- I-Cu2MoS4 in I-42m: r²SCAN+rVV10 mean Bader basin volume (Cu) 13.2 Å³, mean Bader basin volume (Mo) 13.5 Å³, mean Bader basin volume (S) 26.3 Å³
- orthorhombic BeZnSe₂ in Pna2₁, no. 33: DFT (r2SCAN) mean Bader basin volume (Zn) 14.2 Å³, mean Bader basin volume (Be) 2.4 Å³, mean Bader basin volume (Se) 31.3 Å³
- BaAlGe in P63/mmc: DFT (r2SCAN) mean Bader basin volume (Ba) 29.7 Å³, mean Bader basin volume (Al) 16.9 Å³, mean Bader basin volume (Ge) 38.8 Å³
- monoclinic K₃InAs₂O₈ in C2/m, no. 12: DFT (r2SCAN) mean Bader basin volume (K) 18.9 Å³, mean Bader basin volume (In) 11.7 Å³, mean Bader basin volume (As) 7.7 Å³, mean Bader basin volume (O) 16.2 Å³
- monoclinic SnULi₂Se₄ in P2/m, no. 10: DFT (r2SCAN) mean Bader basin volume (Li) 4.3 Å³, mean Bader basin volume (U) 21.0 Å³, mean Bader basin volume (Sn) 22.8 Å³, mean Bader basin volume (Se) 35.6 Å³
- orthorhombic In₂O₃ in Pbca, no. 61: DFT (r2SCAN) mean Bader basin volume (In) 12.0 Å³, mean Bader basin volume (O) 12.9 Å³
- tetragonal SnGaPt₅ in P4/mmm, no. 123: DFT (r2SCAN) mean Bader basin volume (Pt) 18.3 Å³, mean Bader basin volume (Ga) 10.0 Å³, mean Bader basin volume (Sn) 13.4 Å³
- monoclinic ZrBa₂Te₄ in P2₁/m, no. 11: r²SCAN+rVV10 mean Bader basin volume (Ba) 29.8 Å³, mean Bader basin volume (Zr) 17.4 Å³, mean Bader basin volume (Te) 50.5 Å³
- tetragonal Au₄Pt₂Ba in I4/mmm, no. 139: DFT (r2SCAN) mean Bader basin volume (Ba) 21.4 Å³, mean Bader basin volume (Pt) 19.2 Å³, mean Bader basin volume (Au) 19.7 Å³
- Y5BTe2 in Pbam: r²SCAN+rVV10 mean Bader basin volume (Y) 21.0 Å³, mean Bader basin volume (B) 26.8 Å³, mean Bader basin volume (Te) 39.6 Å³
- triclinic C₁₀H₁₂ClF₆N₄OPPtS in P1̄, no. 2: r²SCAN+rVV10 mean Bader basin volume (Pt) 21.2 Å³, mean Bader basin volume (C) 9.5 Å³, mean Bader basin volume (P) 2.1 Å³, mean Bader basin volume (O) 18.6 Å³, mean Bader basin volume (N) 13.5 Å³, mean Bader basin volume (H) 5.6 Å³
- orthorhombic Ga₃ZnSr₄ in Imm2, no. 44: DFT (r2SCAN) mean Bader basin volume (Sr) 23.7 Å³, mean Bader basin volume (Zn) 36.8 Å³, mean Bader basin volume (Ga) 39.1 Å³